Simulation summary

Formula & Case & Method & Remark & Thermochemical reaction threshold ΔE(0 K) [eV] \\
\hline
gas-phase dissociative ionization e⁻ + BMe2(iPr) → BMe(iPr)⁺ + CH3 + 2 e⁻ & - & CCSD(T)//ωB97X-D3(BJ) & not checked against measurements & 10.31 \\
dipolar dissociation (DD) channel e⁻ + IrH$_{3}$ → H⁻ + [IrH$_{2}$]⁺ + e⁻ (gas phase) & - & CCSD(T)//ωB97X-D3(BJ) & not checked against measurements & 11.28 \\
CN⁺ + C$_{2}$H + 2e⁻ fragmentation channel of gas-phase HC$_{3}$N under electron impact & parent molecule: cyanoacetylene & PBE0-D3(BJ)//ωB97X-D3(BJ) & - & 20.73 \\
gas-phase dissociative electron attachment e⁻ + Mg(NHMe)2 → Mg(NHMe)⁻ + NHMe & - & r2SCAN-D4//ωB97X-D3(BJ) & not checked against measurements & 1.91 \\
SiFBr⁻ + Cl dissociation channel of electron attachment to an isolated SiFClBr molecule & - & B2GP-PLYP-D3(BJ)//ωB97X-D3(BJ) & not checked against measurements & 1.86 \\
gas-phase dissociative ionization e⁻ + BCl2(OMe) → BCl2⁺ + OCH3 + 2 e⁻ & - & ωB97M-V//ωB97X-D3(BJ) & not checked against measurements & 13.06 \\
e + TiCl$_{3}$(OCH$_{2}$CF$_{3}$) → OCH$_{2}$CF$_{3}$ + TiCl$_{3}$+ + 2e (dissociative ionization, gas phase) & - & PBE0-D3(BJ)//ωB97X-D3(BJ) & not checked against measurements & 12.82 \\
Co(NO)(PH3)⁺ + CO + 2e⁻ channel in electron ionization of gas-phase Co(CO)(NO)(PH3) & - & ωB97M-V//ωB97X-D3(BJ) & not checked against measurements; unsure, as CCSD(T) disagrees; spin-contaminated; a ground state's spin is unsure & 7.68 \\
gas-phase negative ion formation via e⁻ + SnF$_{2}$(NH$_{2}$) → SnF(NH$_{2}$) + F⁻ & - & PBE0-D3(BJ)//ωB97X-D3(BJ) & not checked against measurements & -0.29 \\
gas-phase reaction e + TeOBr → TeO + Br⁺ + 2e & - & PBE0-D3(BJ)//ωB97X-D3(BJ) & not checked against measurements & 13.89 \\
gas-phase dissociative electron attachment e⁻ + SnCpCl3 → SnCpCl2⁻ (rearranged) + Cl & - & ωB97M-V//ωB97X-D3(BJ) & not checked against measurements & -0.11 \\
the gas-phase dissociative ionization e⁻ + Ru(CO)3(PF3) → Ru(CO)3 + PF3⁺ + 2 e⁻ & - & PBE0-D3(BJ)//ωB97X-D3(BJ) & not checked against measurements & 12.93 \\